formula & symmetry & method & result \\
\hline
AlNi$_{6}$Ta & P4/mmm & r²SCAN & Ta 5d PDOS per atom integrated over occupied states 4.1; mean energy of the filled tantalum 5d states measured from the Fermi level -3.79 eV; Ni 3d PDOS per atom integrated over occupied states 8.9; mean energy of the filled nickel 3d states measured from the Fermi level -2.27 eV; Al 3p PDOS per atom integrated over occupied states 2.5; mean energy of the filled aluminum 3p states measured from the Fermi level -4.41 eV \\
Bi$_{4}$TiZr & I422 & r2SCAN+rVV10 & Bi 6p PDOS per atom integrated over occupied states 3.3; mean energy of the filled bismuth 6p states measured from the Fermi level -3.02 eV \\
Fe$_{4}$ZrSc$_{2}$Ge$_{4}$ & Immm & r²SCAN & Ge 4s PDOS per atom integrated over occupied states 1.4; mean energy of the filled germanium 4s states measured from the Fermi level -9.40 eV; Ge 4p PDOS per atom integrated over occupied states 3.3; mean energy of the filled germanium 4p states measured from the Fermi level -3.40 eV \\
CoCr$_{2}$C & Pnma & r²SCAN & Cr 3d PDOS per atom integrated over occupied states 5.0; mean energy of the filled chromium 3d states measured from the Fermi level -2.46 eV; Co 3d PDOS per atom integrated over occupied states 7.7; mean energy of the filled cobalt 3d states measured from the Fermi level -2.29 eV; C 2p PDOS per atom integrated over occupied states 3.5; mean energy of the filled carbon 2p states measured from the Fermi level -5.18 eV \\
Pt$_{2}$Pd$_{5}$V & Pbam & r²SCAN & V 3d PDOS per atom integrated over occupied states 3.6; mean energy of the filled vanadium 3d states measured from the Fermi level -2.27 eV; Pd 4d PDOS per atom integrated over occupied states 9.3; mean energy of the filled palladium 4d states measured from the Fermi level -2.91 eV; Pt 5d PDOS per atom integrated over occupied states 9.0; mean energy of the filled platinum 5d states measured from the Fermi level -3.31 eV \\
Ag2HgSnTe2S2 & C2 & r2SCAN+rVV10 & Ag 4d PDOS per atom integrated over occupied states 9.8; mean energy of the filled silver 4d states measured from the valence band edge -3.64 eV; Hg 5d PDOS per atom integrated over occupied states 10; mean energy of the filled mercury 5d states measured from the valence band edge -6.97 eV; Sn 5s PDOS per atom integrated over occupied states 1.3; mean energy of the filled tin 5s states measured from the valence band edge -8.46 eV \\
Fe$_{8}$ZrYB$_{2}$ & P6/mmm & r²SCAN & B 2p PDOS per atom integrated over occupied states 2.8; mean energy of the filled boron 2p states measured from the Fermi level -4.14 eV \\
La3NiSn2 & Pnma & r²SCAN & Sn 5s PDOS per atom integrated over occupied states 1.3; mean energy of the filled tin 5s states measured from the Fermi level -7.12 eV; Sn 5p PDOS per atom integrated over occupied states 3.0; mean energy of the filled tin 5p states measured from the Fermi level -1.72 eV \\
Al$_{3}$Sr$_{3}$Ge$_{2}$SbO$_{14}$ & P321 & r²SCAN & Al 3p PDOS per atom integrated over occupied states 0.7; mean energy of the filled aluminum 3p states measured from the valence band edge -3.15 eV; Ge 4s PDOS per atom integrated over occupied states 0.5; mean energy of the filled germanium 4s states measured from the valence band edge -6.82 eV; Ge 4p PDOS per atom integrated over occupied states 1.0; mean energy of the filled germanium 4p states measured from the valence band edge -3.76 eV \\
Fe$_{8}$Mn$_{4}$Y & I4/mmm & r²SCAN & Y 4d PDOS per atom integrated over occupied states 2.3; mean energy of the filled yttrium 4d states measured from the Fermi level -2.31 eV; Mn 3d PDOS per atom integrated over occupied states 5.8; mean energy of the filled manganese 3d states measured from the Fermi level -2.77 eV; Fe 3d PDOS per atom integrated over occupied states 6.7; mean energy of the filled iron 3d states measured from the Fermi level -2.67 eV \\
paraguanajuatite (Bi$_{2}$Se$_{3}$) & - & r2SCAN+rVV10 & Bi 6s PDOS per atom integrated over occupied states 2.0; mean energy of the filled bismuth 6s states measured from the valence band edge -10.48 eV; Bi 6p PDOS per atom integrated over occupied states 2.3; Se 4p PDOS per atom integrated over occupied states 4.5; mean energy of the filled selenium 4p states measured from the valence band edge -2.42 eV \\
Rb$_{4}$P$_{21}$I & Cmcm & r2SCAN+rVV10 & Rb 4p PDOS per atom integrated over occupied states 6.0; mean energy of the filled rubidium 4p states measured from the valence band edge -10.92 eV; P 3p PDOS per atom integrated over occupied states 3.4; I 5p PDOS per atom integrated over occupied states 5.7; mean energy of the filled iodine 5p states measured from the valence band edge -1.81 eV \\
InZnY$_{2}$ & Fm$\bar{3}$m & r²SCAN & Y 4d PDOS per atom integrated over occupied states 2.2; mean energy of the filled yttrium 4d states measured from the Fermi level -1.82 eV; Zn 3d PDOS per atom integrated over occupied states 10; mean energy of the filled zinc 3d states measured from the Fermi level -7.25 eV; In 5s PDOS per atom integrated over occupied states 1.2; mean energy of the filled indium 5s states measured from the Fermi level -5.90 eV \\
Au$_{9}$Mg$_{2}$ & C2/m & r²SCAN & Au 5d PDOS per atom integrated over occupied states 9.8; mean energy of the filled gold 5d states measured from the Fermi level -4.59 eV \\
Zr4Nb2Au3C3 & C2/c & r²SCAN & C 2p PDOS per atom integrated over occupied states 3.2; mean energy of the filled carbon 2p states measured from the Fermi level -3.60 eV \\
MnCa$_{5}$S$_{6}$ & C2/m & r²SCAN & Mn 3d PDOS per atom integrated over occupied states 5.3; mean energy of the filled manganese 3d states measured from the valence band edge -2.36 eV; S 3p PDOS per atom integrated over occupied states 5.4; mean energy of the filled sulfur 3p states measured from the valence band edge -1.85 eV \\
Ca2Y2Au3 & R-3m & r²SCAN & Y 4d PDOS per atom integrated over occupied states 2.2; mean energy of the filled yttrium 4d states measured from the Fermi level -2.00 eV; Au 5d PDOS per atom integrated over occupied states 9.7; mean energy of the filled gold 5d states measured from the Fermi level -5.00 eV \\
Al$_{2}$ZrSc$_{2}$ & Cmcm & r²SCAN & Sc 3d PDOS per atom integrated over occupied states 1.9; mean energy of the filled scandium 3d states measured from the Fermi level -1.33 eV; Zr 4d PDOS per atom integrated over occupied states 3.2; mean energy of the filled zirconium 4d states measured from the Fermi level -1.40 eV; Al 3p PDOS per atom integrated over occupied states 2.4; mean energy of the filled aluminum 3p states measured from the Fermi level -2.26 eV \\
K2Cu(CO3)(PO4) & P-1 & r²SCAN & P 3p PDOS per atom integrated over occupied states 1.1; mean energy of the filled phosphorus 3p states measured from the valence band edge -4.58 eV; O 2p PDOS per atom integrated over occupied states 4.9; mean energy of the filled oxygen 2p states measured from the valence band edge -3.19 eV \\
GaBiCa$_{2}$O$_{6}$ & P2$_{1}$/c & r²SCAN & Bi 6s PDOS per atom integrated over occupied states 1.0; mean energy of the filled bismuth 6s states measured from the valence band edge -8.50 eV; Bi 6p PDOS per atom integrated over occupied states 1.2; mean energy of the filled bismuth 6p states measured from the valence band edge -3.68 eV; Ga 4s PDOS per atom integrated over occupied states 0.5; mean energy of the filled gallium 4s states measured from the valence band edge -5.72 eV \\
Y$_{2}$BaO$_{4}$ & Cmcm & r²SCAN & Ba 5p PDOS per atom integrated over occupied states 5.9; mean energy of the filled barium 5p states measured from the valence band edge -10.35 eV; Y 4d PDOS per atom integrated over occupied states 1.2; mean energy of the filled yttrium 4d states measured from the valence band edge -1.83 eV; O 2p PDOS per atom integrated over occupied states 5.1; mean energy of the filled oxygen 2p states measured from the valence band edge -1.28 eV \\
LaAu2Al4Si & P4/nmm & r²SCAN & Al 3p PDOS per atom integrated over occupied states 2.2; mean energy of the filled aluminum 3p states measured from the Fermi level -4.05 eV; Si 3p PDOS per atom integrated over occupied states 3.0; mean energy of the filled silicon 3p states measured from the Fermi level -3.50 eV \\
Am2O2(SO4) & C2/c & r²SCAN & Am 6d PDOS per atom integrated over occupied states 1.1; mean energy of the filled americium 6d states measured from the Fermi level -4.85 eV; Am 5f PDOS per atom integrated over occupied states 6.2; mean energy of the filled americium 5f states measured from the Fermi level -0.90 eV; S 3p PDOS per atom integrated over occupied states 1.2; mean energy of the filled sulfur 3p states measured from the Fermi level -9.10 eV \\
Al$_{8}$Zn$_{3}$Ir$_{2}$ & Cmmm & r²SCAN & Ir 5d PDOS per atom integrated over occupied states 8.3; mean energy of the filled iridium 5d states measured from the Fermi level -3.54 eV; Zn 3d PDOS per atom integrated over occupied states 9.9; mean energy of the filled zinc 3d states measured from the Fermi level -7.83 eV; Al 3p PDOS per atom integrated over occupied states 2.3; mean energy of the filled aluminum 3p states measured from the Fermi level -3.81 eV \\
AsTeSe$_{2}$ & P1 & r2SCAN+rVV10 & As 4s PDOS per atom integrated over occupied states 1.8; mean energy of the filled arsenic 4s states measured from the valence band edge -10.79 eV; As 4p PDOS per atom integrated over occupied states 2.9; Te 5s PDOS per atom integrated over occupied states 1.9; mean energy of the filled tellurium 5s states measured from the valence band edge -11.05 eV; Te 5p PDOS per atom integrated over occupied states 3.9 \\
Ni$_{2}$YLa & Amm2 & r²SCAN & Ni 3d PDOS per atom integrated over occupied states 8.9; mean energy of the filled nickel 3d states measured from the Fermi level -1.79 eV \\
RbCsGeO$_{3}$ & C2/m & r²SCAN & Ge 4p PDOS per atom integrated over occupied states 1.0; mean energy of the filled germanium 4p states measured from the valence band edge -3.06 eV; O 2p PDOS per atom integrated over occupied states 5.1; mean energy of the filled oxygen 2p states measured from the valence band edge -1.42 eV \\
Tl$_{4}$OBrF & P2$_{1}$/m & r2SCAN+rVV10 & Tl 6s PDOS per atom integrated over occupied states 1.7; mean energy of the filled thallium 6s states measured from the valence band edge -3.70 eV; Tl 6p PDOS per atom integrated over occupied states 0.8; mean energy of the filled thallium 6p states measured from the valence band edge -2.67 eV; O 2p PDOS per atom integrated over occupied states 4.9; mean energy of the filled oxygen 2p states measured from the valence band edge -1.78 eV \\
Ni$_{3}$TeO$_{6}$ & R3 & r2SCAN+U & Ni 3d PDOS per atom integrated over occupied states 8.2; mean energy of the filled nickel 3d states measured from the valence band edge -2.57 eV; Te 5s PDOS per atom integrated over occupied states 0.7; mean energy of the filled tellurium 5s states measured from the valence band edge -10.07 eV; Te 5p PDOS per atom integrated over occupied states 1.2; mean energy of the filled tellurium 5p states measured from the valence band edge -6.04 eV \\
Pd$_{7}$La$_{3}$B$_{2}$ & R$\bar{3}$m & r²SCAN & La 5d PDOS per atom integrated over occupied states 2.1; mean energy of the filled lanthanum 5d states measured from the Fermi level -2.68 eV; La 4f PDOS per atom integrated over occupied states 0.2; mean energy of the filled lanthanum 4f states measured from the Fermi level -2.34 eV; Pd 4d PDOS per atom integrated over occupied states 9.1; mean energy of the filled palladium 4d states measured from the Fermi level -3.72 eV \\
Cs$_{2}$Mo$_{3}$O$_{19}$P$_{5}$ & P2$_{1}$/m & r2SCAN+U & Cs 5p PDOS per atom integrated over occupied states 6.0; mean energy of the filled cesium 5p states measured from the valence band edge -7.72 eV; Mo 4d PDOS per atom integrated over occupied states 3.8; mean energy of the filled molybdenum 4d states measured from the valence band edge -3.75 eV; P 3p PDOS per atom integrated over occupied states 1.1; mean energy of the filled phosphorus 3p states measured from the valence band edge -6.90 eV \\
PtRhGe$_{2}$ & P2$_{1}$/m & r²SCAN & Rh 4d PDOS per atom integrated over occupied states 8.4; mean energy of the filled rhodium 4d states measured from the Fermi level -3.06 eV; Pt 5d PDOS per atom integrated over occupied states 8.9; mean energy of the filled platinum 5d states measured from the Fermi level -4.19 eV; Ge 4s PDOS per atom integrated over occupied states 1.4; mean energy of the filled germanium 4s states measured from the Fermi level -9.31 eV \\